Calculated properties

bare, distorted (100) surface of cubic TaN, surface Ta atom (bonded to 5 N, and to Cl of the adsorbate; 0.7 Å below the adsorbate-free surface's top heavy atom) beside intact adsorbed SiMe3Cl, surface coverage 0.65 nm⁻² | r2SCAN ΔSCF on r2SCAN+rVV10 geometries (remark: its lab check passed, but had no case like this; the thin slab distorts; the surface is metastable, as it has a lower form; the slab is probably too thin, so it may be 0.4 eV off; its calibration, in a metal, may not carry over; at best metastable, as a reacted form is lower) | binding energy of the Ta 4f7/2 photoemission line (zero at the Fermi level, calibrated using one measured line) 23.98 eV